First-principles data

With TASK, we obtain for Ba3HfO9PbSn in P3m1, #156 (on the lattice of Ba3HfTiSnO9) a calculated smallest direct gap of 3.401 eV.
Calculations on F3H2P in Cmcm, #63 with RS-DDH yield a calculated smallest direct gap of 11.77 eV.
With M06-SX, we obtain for MgZn2WO6 in R3 a calculated smallest direct gap of 5.070 eV.
Calculations on YAgSe2 in C2/m (-0.5% biaxial strain in the (010) plane) with HSE12 yield a calculated smallest direct gap of 2.948 eV.
With HSE, we obtain for AgCuSSe3SiSr in P1, #1 (on the lattice of SrCuAgGeSSe3) a calculated smallest direct gap of 1.828 eV.
Calculations on barium aluminum tantalate (Ba2AlTaO6) in Fm-3m, #225 (at 5 GPa) with DFT-LDA yield a calculated smallest direct gap of 3.659 eV.
With mBEEF, we obtain for InLaS2 in P63/mmc, #194 a calculated smallest direct gap of 2.484 eV.
With evGW0@PBEsol, we obtain for CaMg3Se4 in Cm, #8 (at 1 GPa) a calculated smallest direct gap of 3.182 eV.
Calculations on AsBiCaO6Sr in R3, #146 with HISS+SOC yield a calculated smallest direct gap of 4.209 eV.
With HSE, we obtain for AlAsCdS in R3m, #160 (on the lattice of CdAlSbS) a calculated smallest direct gap of 1.475 eV.
With GGA-PBEsol, we obtain for BaMgO2 in P4/nmm, #129 (at 8 GPa) a calculated smallest direct gap of 2.873 eV.
With HSE, we obtain for As2BaO8Ti in P-3, #147 a calculated smallest direct gap of 4.895 eV.
With TPSSh, we obtain for BSi2As in I-42d a calculated smallest direct gap of 0.526 eV.
Calculations on Ag2BaF8Ti in P2/m, #10 (at 2 GPa) with GGA-PBEsol yield a calculated smallest direct gap of 1.870 eV.
Calculations on Al4S2SiSn in I-4, #82 with DFT-LDA yield a calculated smallest direct gap of 1.171 eV.
With DD-r²SCANH, we obtain for Br6PbRbTl in P312, #149 (+0.75% biaxial strain in the (11-20) plane) a calculated smallest direct gap of 3.588 eV.